DFT results

At the hybrid DFT (HSE06) level, CuBO$_2$ (I$\bar{4}$2d, #122) shows a calculated band gap of 2.89 eV.
At the hybrid DFT (HSE06) level, In$_7$As$_5$Sb$_2$ (I$\bar{4}$m2, #119) shows a calculated smallest direct gap of 0.155 eV.
According to MN15-L, NiSn4 (I4/mmm) has a density of states within about 0.2 eV of the Fermi level of 0.471 states/eV per atom.
At the DFT (r2SCAN) level, MgCd2ZnTe4 (Amm2) shows a volume of 33.1 Å³/atom.